DFT results

Within r²SCAN+rVV10, a potassium-on-tungsten substitution in 2H-WSe2 is found to have a net atomic charge of K from Bader analysis, defect charge state 0 of 0.63 e. Within r2SCAN, a potassium-on-aluminum substitution in wurtzite AlN [P63mc] is found to have a net atomic charge of K from Bader analysis, defect charge state -2 of 0.68 e. Within r2SCAN, interstitial potassium in alpha-Si3N4 is found to have a net atomic charge of K from Bader analysis, defect charge state +1 of 0.75 e. Within r2SCAN, K on Si's site in 3C-SiC [F-43m] (remark: this charge state isn't settled) is found to have a net atomic charge of K from Bader analysis, defect charge state +1 of 0.71 e. Interstitial potassium in ferroelectric orthorhombic HfO2 was studied in r2SCAN (remark: this charge state isn't settled), where its net atomic charge of K from Bader analysis, defect charge state -1 equals 0.70 e. A potassium-on-gallium substitution in hexagonal GaN was studied in r2SCAN, where its net atomic charge of K from Bader analysis, defect charge state +1 equals 0.76 e, its net atomic charge of K from Bader analysis, defect charge state 0 equals 0.74 e and its net atomic charge of K from Bader analysis, defect charge state -2 equals 0.70 e. K on C's site in C [Fd-3m] was studied in r2SCAN (remark: this charge state isn't settled), where its net atomic charge of K from Bader analysis, defect charge state +2 equals 0.68 e. A potassium-on-zirconium substitution in ZrO2 [Pca21] was studied in r2SCAN (remark: this charge state isn't settled), where its net atomic charge of K from Bader analysis, defect charge state +3 equals 0.83 e, its net atomic charge of K from Bader analysis, defect charge state 0 equals 0.83 e, its net atomic charge of K from Bader analysis, defect charge state -1 equals 0.82 e and its net atomic charge of K from Bader analysis, defect charge state -3 equals 0.80 e. Within r2SCAN, interstitial potassium in zircon (ZrSiO4) is found to have a net atomic charge of K from Bader analysis, defect charge state +1 of 0.71 e and a net atomic charge of K from Bader analysis, defect charge state 0 of 0.63 e.